PET-MAD-S 1.6 (machine-learned potential) run on TaNb₂C₃ (P-6m2), (0001)-plane biaxial strain: +2.4% finished: energy relative to the unstrained cell = 25.72 meV/atom, mean in-plane stress, positive in tension = 12.10 GPa
DFT (PBEsol) run on BaZrPI (R3m), (10-10)-plane biaxial strain: -1.6% finished: energy relative to the unstrained cell = 3.182 meV/atom, mean in-plane stress, positive in tension = -1.155 GPa
DFT (PBEsol) run on Ta₂Nb₂As₄SbP₃ (Cm), (010)-plane biaxial strain: -1.5% finished: energy relative to the unstrained cell = 8.981 meV/atom, mean in-plane stress, positive in tension = -5.435 GPa
PET-OMat-S (machine-learned potential) run on scheelite-type sodium lanthanum tungstate (I-4), ε = +3% along [001], all other strain components zero finished: energy relative to the unstrained cell = 3.554 meV/atom, uniaxial stress, positive in tension = 2.566 GPa
rSCAN run on bismuth sulfide (Bi₂S₃), two-dimensional (2D) nanosheet, biaxial in-plane strain ε = +1.2% finished: energy relative to the unstrained cell = 2.275 meV/atom, mean in-plane stress, positive in tension = 1.152 N/m
PBE+D3(BJ) run on zinc-blende cadmium telluride, ε = +3.6% along [001], all other strain components zero finished: energy relative to the unstrained cell = 6.248 meV/atom, uniaxial stress, positive in tension = 1.594 GPa
DFT (PBEsol) run on corundum-type Ti2O3 (R-3c), +0.5% uniaxial strain along [0001] finished: energy relative to the unstrained cell = 0.188 meV/atom, uniaxial stress, positive in tension = 1.101 GPa
GFN1-xTB (tight binding) run on brookite titanium dioxide (Pbca), (010)-plane biaxial strain: +0.8% finished: energy relative to the unstrained cell = 0.933 meV/atom, mean in-plane stress, positive in tension = 1.935 GPa